Computed values

Crystal  System  Functional  Remark  Result
vacant O site with 2 N occupying 2 adjacent O sites, near the amorphous Al2O3/amorphous In3GaZn2O8 interface  within non-crystalline Al2O3, 0.4 Å from interface no. 1  HSE06  one site in one model; the glass itself may hold the carrier; this method missed its lab check  +1/0 trap level above the valence band edge of amorphous In3GaZn2O8 1.61 eV
Ag interstitial near the amorphous HfO2/amorphous In3GaZn2O8 interface  0.5 Å into the amorphous In3GaZn2O8 from interface 2, bonded to 4 O at charge +3, bonded to 3 O + 1 Zn at charge +1  HISS  one site in one model; includes a wider rearrangement of the stack; the same calculation in HSE06 missed its lab check  +3/+2 trap level above the valence band edge of amorphous In3GaZn2O8 1.00 eV; +2/+1 trap level above the valence band edge of amorphous In3GaZn2O8 1.25 eV